DFT results

| crystal | case | functional | remark | result |
|---|---|---|---|---|
| bare TiN(100) | reaction Mo(CO)6 → Mo(CO)5* + CO* at a full inhibitor layer of butanethiol (bound by BuSH → C4H9S* + ½ H2; 5.6 per nm²), less one molecule per cell,, 1.78 nm² cell, gas at 10 Pa | transition-state theory on optB88-vdW//r²SCAN+rVV10 | not checked against measurements; a structure isn't fully relaxed; from a constrained structure, not a true saddle; the reference layer relaxed to a lower form; with estimated vibrations | log10 of the rate constant of the reaction from the adsorbed state in s⁻¹ (250 °C) -15.0 |
| amorphous SiO2 surface with an OH density of 4.1 nm⁻² | reaction RuCpEt(CO)2 → Ru(C5H5)Et(CO)* + CO (RuCpEt(CO)2 = dicarbonyl(cyclopentadienyl)(ethyl)ruthenium) at a full inhibitor layer of bis(dimethylamino)dimethylsilane (bound by SiMe2(NMe2)2 + H* → SiC4H12N* + C2H7N; 2.1 per nm²), A = 1.45 nm², P = 10 Pa | transition-state theory on rev-vdW-DF2//r²SCAN+rVV10 | not checked against measurements; from a constrained structure, not a true saddle; one patch of a glass that a learned potential made; the slab has a lower form; with estimated vibrations | log10 of the rate constant of the reaction from the adsorbed state in s⁻¹ (250 °C) -15.1 |
| clean (111) facet of Rh | reaction Ru(EtCp)2 → C14H17Ru* + H* (by C-H scission; Ru(EtCp)2 = bis(ethylcyclopentadienyl)ruthenium) at a full inhibitor layer of butanethiol (bound by BuSH → C4H9S* + ½ H2; 7.0 per nm²), A = 0.99 nm², P = 10 Pa | transition-state theory on optB88-vdW//r²SCAN+rVV10 | not checked against measurements; a surface atom is drawn up, over an unknown barrier; from a constrained structure, not a true saddle; its electronic state is in doubt; r2SCAN+rVV10's magnetism here may be an artefact; with estimated vibrations | log10 of the rate constant of the reaction from the adsorbed state in s⁻¹ (250 °C) -35.5 |
| bare Cu(111) | reaction [C4H7O2]* + Hf(NMe2)4 → NMe2* + [C4H7O2]Hf(NMe2)3* (Hf(NMe2)4 = tetrakis(dimethylamido)hafnium) at a full inhibitor layer of butanoic acid (bound by nPrCOOH → C4H7O2* + ½ H2; 6.1 per nm²), less one molecule per cell,, 1.48 nm² cell, gas at 10 Pa | transition-state theory on rev-vdW-DF2//r²SCAN+rVV10 | not checked against measurements; with estimated vibrations | log10 of the rate constant of the reaction from the adsorbed state in s⁻¹ (250 °C) -17.6 |
| clean (110) facet of W | reaction Si(OH)(OtBu)3 → Si(OH)(OtBu)2* + OtBu* (Si(OH)(OtBu)3 = tris(tert-butoxy)(hydroxy)silane) at a full inhibitor layer of (dimethylamino)trimethylsilane (bound by SiMe3(NMe2) → SiC5H14N* + ½ H2; 2.0 per nm²), less one molecule per cell,, A = 1.48 nm², P = 10 Pa | transition-state theory on optB88-vdW//r²SCAN+rVV10 | not checked against measurements; an unconfirmed saddle; with estimated vibrations | log10 of the rate constant of the reaction from the adsorbed state in s⁻¹ (250 °C) -11.1 |
| clean (0001) facet of Ru | reaction Hf(MeCp)2Me2 → C14H19Hf* + H* (by C-H scission; Hf(MeCp)2Me2 = dimethylbis(methylcyclopentadienyl)hafnium) at a full inhibitor layer of aniline (bound by aniline → C6H6N* + ½ H2; 1.9 per nm²), less one molecule per cell,, A = 1.57 nm², P = 10 Pa | transition-state theory on rev-vdW-DF2//r²SCAN+rVV10 | not checked against measurements; with estimated vibrations | log10 of the rate constant of the reaction from the adsorbed state in s⁻¹ (250 °C) 8.6; log10 of the reverse rate constant in s⁻¹ (250 °C) 11.3; log10 of the reaction probability per collision (250 °C) 0.0 |
| amorphous HfO2 surface with an OH density of 6.7 nm⁻² | reaction HfCl4 → HfCl3* + Cl* at a full inhibitor layer of octylphosphonic acid (bound by OctPO3H2 + OH* → PC8H17O3* + H* + H2O; 5.0 per nm²), A = 1.19 nm², P = 10 Pa | transition-state theory on optB88-vdW//r²SCAN+rVV10 | not checked against measurements; from a constrained structure, not a true saddle; one patch of a glass that a learned potential made; the reference layer relaxed to a lower form; with estimated vibrations | log10 of the rate constant of the reaction from the adsorbed state in s⁻¹ (250 °C) -25.6 |
| Si(100)-2×1 fully covered by H–Si–Si–NH2 dimers with the same orientation along the row | reaction Si-H* + HfCp(NMe2)3 → Si-Hf(C5H5)(NMe2)2* + HNMe2 (HfCp(NMe2)3 = (cyclopentadienyl)tris(dimethylamido)hafnium), A = 1.18 nm², P = 10 Pa | transition-state theory on HSE06-D3(BJ)//r²SCAN+rVV10 | r2SCAN+rVV10 missed its lab check on sticking probabilities; a lower path may exist; with estimated vibrations | log10 of the rate constant of the reaction from the adsorbed state in s⁻¹ (250 °C) 3.6 |
| amorphous Al2O3 surface with an OH density of 7.2 nm⁻² | reaction MoF6 → MoF5* + F* at a full inhibitor layer of ethanol (bound by EtOH + OH* → C2H5O* + H2O; 5.4 per nm²), A = 1.11 nm², P = 10 Pa | transition-state theory on HSE06-D3(BJ)//r²SCAN+rVV10 | not checked against measurements; one patch of a glass that a learned potential made; the slab has a lower form; with estimated vibrations | log10 of the rate constant of the reaction from the adsorbed state in s⁻¹ (400 °C) 4.1 |
| bare Co(0001) | reaction [C2H5O]* + HfCl4 → Cl* + [C2H5O]HfCl3 at a full inhibitor layer of ethanol (bound by EtOH → C2H5O* + ½ H2; 5.4 per nm²), 1.47 nm² cell, gas at 10 Pa | transition-state theory on rev-vdW-DF2//r²SCAN+rVV10 | not checked against measurements; a lower path may exist; from a constrained structure, not a true saddle; the top may be a constrained point on the way into the layer; with estimated vibrations | log10 of the rate constant of the reaction from the adsorbed state in s⁻¹ (250 °C) 3.2; log10 of the reaction probability per collision (250 °C) -11.3 |
| amorphous Si3N4 with 4.3 NH2 and 4.3 NH per nm² | reaction [C6H5O]* + Hf(NMe2)4 → NMe2* + [C6H5O]Hf(NMe2)3 (Hf(NMe2)4 = tetrakis(dimethylamido)hafnium) at a full inhibitor layer of phenol (bound by phenol → C6H5O* + H*; 1.7 per nm²), 1.16 nm² cell, gas at 10 Pa | transition-state theory on HSE06-D3(BJ)//r²SCAN+rVV10 | not checked against measurements; from a constrained structure, not a true saddle; its edge-sharing tetrahedra may be unusually reactive; one patch of a glass that a learned potential made; the slab has a lower form; with estimated vibrations | log10 of the rate constant of the reaction from the adsorbed state in s⁻¹ (250 °C) -8.8 |
| w-CoO(0001) with a bridging OH density of 5.7 × 10¹⁴ cm⁻² (Co native oxide model) | reaction O-H* + Ru(tmm)(CO)3 → O-Ru(CO)3(tmm·H)* (Ru(tmm)(CO)3 = tricarbonyl(trimethylenemethane)ruthenium) at a full inhibitor layer of aniline (bound by aniline + OH* → C6H6N* + H2O; 3.6 per nm²), A = 1.40 nm², P = 10 Pa | transition-state theory on optB88-vdW//r²SCAN+rVV10 | not checked against measurements; an upper limit; from a constrained structure, not a true saddle; the true top may be higher; this method nearly closes the oxide's gap; with estimated vibrations | log10 of the rate constant of the reaction from the adsorbed state in s⁻¹ (250 °C) -13.6 |